1. AgZn<sub>2</sub>GaO<sub>4</sub> in I-42m, No. 121, (100) facet, 12.0 Å film: HSE06 γ<sub>surf</sub> 1.18 J m-2
2. V2AgO6 in P-1, (100) surface, 10.4 Å film: SevenNet-0 (machine-learned potential) γ<sub>surf</sub> 0.30 J m-2
3. Ni<sub>3</sub>Cu in Imm2, No. 44, (100) facet, 7.4 Å film: HSE06 (remark: doubtful: it includes the strain energy of another functional's geometry) γ<sub>surf</sub> 1.50 J m-2
4. Ba<sub>2</sub>Sr<sub>6</sub>Ca in C2/m, No. 12, (100) facet, 12.6 Å film: PBEsol γ<sub>surf</sub> 0.46 J m-2
5. YGa<sub>3</sub> in Pm-3m, No. 221, (111) facet, 12.2 Å film: PBEsol γ<sub>surf</sub> 1.05 J m-2
6. W<sub>5</sub>Mo in C2/m, No. 12, (110) facet, 6.0 Å film: r²SCAN+SOC (remark: doubtful: it includes the strain energy of another functional's geometry) γ<sub>surf</sub> 4.06 J m-2
7. CuGa<sub>2</sub>Te<sub>4</sub> in I-42m, No. 121, (101) facet, 10.3 Å film: r2SCAN γ<sub>surf</sub> 0.44 J m-2
8. GaAl<sub>4</sub>N<sub>5</sub> in Immm, No. 71, (001) facet, 14.4 Å film: HSE06 γ<sub>surf</sub> 3.43 J m-2
9. LaNiCu<sub>2</sub> in P-1, No. 2, (110) facet, 12.1 Å film: LDA (remark: doubtful: it includes the strain energy of another functional's geometry) γ<sub>surf</sub> 1.29 J m-2
10. barium hexaboride (BaB<sub>6</sub>) in Pm-3m, No. 221, (110) facet, 15.0 Å film: vdW-DF3-opt1 (remark: doubtful: it includes the strain energy of another functional's geometry) γ<sub>surf</sub> 2.90 J m-2
11. ScRhAs in P-62m, No. 189, (10-10) facet, 17.0 Å film: HSE06 (remark: doubtful: it includes the strain energy of another functional's geometry) γ<sub>surf</sub> 1.67 J m-2
12. TaWN in P31m, No. 157, (10-10) facet, 13.5 Å film: HSE06 (remark: doubtful: it includes the strain energy of another functional's geometry) γ<sub>surf</sub> 2.76 J m-2
13. FeNi<sub>2</sub> in Cmcm, No. 63, (001) facet, 8.7 Å film: r²SCAN+rVV10 (remark: doubtful: it includes the strain energy of another functional's geometry) γ<sub>surf</sub> 2.84 J m-2
14. CaCu2S2 in P-3m1, (11-20) surface, 15.4 Å film: PBEsol γ<sub>surf</sub> 0.68 J m-2
15. UPS in P4/nmm, No. 129, (100) facet, 9.3 Å film: PBEsol+SOC (remark: doubtful) γ<sub>surf</sub> 1.47 J m-2
16. BiNbO4 in Cmc21, (110) surface, 11.3 Å film: r2SCAN γ<sub>surf</sub> 0.53 J m-2
17. MgCd3S2Se2 in R3m, (11-20) surface, 10.5 Å film: MACE-MPA-0 (machine-learned potential) γ<sub>surf</sub> 0.31 J m-2
18. Al<sub>3</sub>BNP<sub>3</sub> in Cm, No. 8, (010) facet, 7.0 Å film: PET-OMAD-S+D3(BJ) (machine-learned potential) γ<sub>surf</sub> 1.01 J m-2
19. SrGaBi in Pnma, No. 62, (110) facet, 8.4 Å film: HISS+SOC (remark: doubtful: it includes the strain energy of another functional's geometry) γ<sub>surf</sub> 0.54 J m-2
20. Ti<sub>2</sub>GeO<sub>6</sub> in P4<sub>2</sub>/mnm, No. 136, (001) facet, 8.8 Å film: HSE06 γ<sub>surf</sub> 1.82 J m-2
21. In<sub>2</sub>Sn<sub>7</sub> in P-31m, No. 162, (10-10) facet, 14.8 Å film: LDA (remark: doubtful: it includes the strain energy of another functional's geometry) γ<sub>surf</sub> 0.56 J m-2
22. NiWP<sub>2</sub> in P6<sub>3</sub>/mmc, No. 194, (10-10) facet, 11.5 Å film: LDA (remark: doubtful: it includes the strain energy of another functional's geometry) γ<sub>surf</sub> 2.22 J m-2
23. AuInBi in P6<sub>3</sub>mc, No. 186, (11-20) facet, 9.0 Å film: r²SCAN+SOC (remark: doubtful: it includes the strain energy of another functional's geometry) γ<sub>surf</sub> 0.34 J m-2
24. ScMoO<sub>2</sub> in R-3m, No. 166, (11-20) facet, 7.6 Å film: HSE06 (remark: doubtful: it includes the strain energy of another functional's geometry) γ<sub>surf</sub> 0.23 J m-2
25. rhombohedral nickel(II) sulfide, (11-20) facet, 14.1 Å film: PBEsol γ<sub>surf</sub> 0.80 J m-2
26. Pb<sub>3</sub>S<sub>2</sub>Se in Immm, No. 71, (001) facet, 12.7 Å film: PBEsol γ<sub>surf</sub> 0.42 J m-2
27. orthorhombic BaSrZnP₂ in #36, (010) surface, 8.3 Å slab: HSE06 γ<sub>surf</sub> 0.67 J m-2
28. Zr4CoAg in P4/mcc, (101) surface, 6.2 Å film: r2SCAN γ<sub>surf</sub> 1.65 J m-2
29. Rb2HgGeSe4 in I-42m, (001) surface, 13.8 Å film: r2SCAN γ<sub>surf</sub> 0.61 J m-2
30. TiVGe in P4/nmm, (001) surface, 14.0 Å film: r2SCAN γ<sub>surf</sub> 1.93 J m-2
31. Li<sub>2</sub>CdTl in F-43m, No. 216, (110) facet, 4.8 Å film: PBEsol γ<sub>surf</sub> 0.65 J m-2
32. NiSnSb<sub>2</sub> in P3m1, No. 156, (11-20) facet, 8.2 Å film: r2SCAN (remark: doubtful: it includes the strain energy of another functional's geometry) γ<sub>surf</sub> 0.15 J m-2